DFT results

Q: What does GGA-PBEsol give for VZrS4 [Pc, #7]?
A: The formation energy per atom is -1.1 eV per atom.

Q: What does PET-OMat-S+D3(BJ) (machine-learned potential) give for Zn2Ba3As4 [C2/m, #12]?
A: The formation energy per atom is -0.8 eV per atom.